- tetragonal Zr<sub>3</sub>Pd<sub>4</sub>Bi<sub>4</sub> intermetallic (space group I-42m, No. 121): r2SCAN volumetric mass density 9.54 g/cm^3, signed distance to the hull of all other phases (positive above) -30 meV per atom, atomisation energy per atom 4.47 eV per atom
- orthorhombic Sr<sub>2</sub>Au<sub>3</sub>Si (strontium gold silicide) (space group Pmm2, No. 25): r2SCAN volumetric mass density 8.87 g/cm^3, signed distance to the hull of all other phases (positive above) 31 meV per atom, atomisation energy per atom 3.82 eV per atom, N(E<sub>F</sub>) 0.37 per eV per atom
- monoclinic HfTe<sub>3</sub> (hafnium telluride) (space group P2<sub>1</sub>/m, No. 11), (10-3) facet: r2SCAN+D4 surface formation energy 0.24 J m⁻²
- hexagonal ZnMoN<sub>2</sub> (zinc molybdenum nitride) (space group P6<sub>3</sub>mc, No. 186), compare: mixture: RPBE against the same mixture relaxed again ΔE<sub>RPBE</sub> vs. competing-phase mixture 32 meV per atom
- rhombohedral Bi<sub>3</sub>ScO<sub>6</sub> (bismuth scandium oxide) (space group R-3, No. 148): r2SCANh formation energy -1.84 eV per atom
- orthorhombic PbSnS<sub>2</sub> (lead tin sulfide) (space group Pmc2<sub>1</sub>, No. 26): HSE06+D3 calculated E<sub>g</sub>^dir 1.46 eV, calculated band gap including spin-orbit coupling 0.69 eV, volumetric mass density 6.75 g/cm^3, signed distance to the hull of all other phases (positive above) -3 meV per atom [lab value: PbSnS2 (Pnma): optical gap = 1.05 eV; PbSnS2 (teallite, Pnma): density = 6.36 g/cm³ (measured on mineral)]
- wolframite-type ZnWO<sub>4</sub>: r2SCAN+U+rVV10 equilibrium crystal shape (ECS) elongation 1.09, flatness of the Wulff polyhedron 1.51, proportion of the equilibrium particle surface occupied by the dominant facet type 22 %, mean surface energy of the equilibrium morphology 0.96 J m⁻², E<sub>form</sub> (5 nm NP) -2.013 eV per atom, equilibrium crystal shape (ECS) sphericity Ψ 0.911
- orthorhombic PaZr<sub>2</sub> intermetallic (space group Cmcm, No. 63): r2SCAN+rVV10 formation energy 0.04 eV per atom
- kesterite Ag₂ZnGeS₄ (space group I4̄, #82): an optimally tuned hybrid with spin-orbit coupling calculated energy band gap 2.52 eV [lab value: Ag2ZnGeS4 (phase not stated): band gap = 2.5 eV (powder)]
- orthorhombic Na<sub>2</sub>SnBi intermetallic (space group Pbcm, No. 57): r2SCAN+rVV10 modulus of elasticity in shear 10 GPa, Young's modulus 25 GPa
- trigonal Bi<sub>2</sub>Mg<sub>4</sub>O<sub>9</sub> (bismuth magnesium oxide) (space group P-3c1, No. 165), (10-10) facet: r2SCAN surface formation energy 1.36 J m⁻²
- (100) NaCl-type ThAs surface: the study of adsorption in HSE06+D4 (starting from r2SCAN's structures) adsorption energy ΔE_H calculated with HSE06+D4 0.16 eV, adsorption energy ΔE_N calculated with HSE06+D4 -0.40 eV, difference in adsorption energies ΔE<sub>ads</sub>(H) − ΔE<sub>ads</sub>(N) from D4-corrected HSE06 0.56 eV